Calculations on triclinic ordered Mo<sub>0.75</sub>W<sub>0.25</sub>O<sub>3</sub> (P1, no. 1) with PBEsol yield an average distance d<sub>avg</sub> from Mo to the 6 nearest atoms of 1.932 angstrom.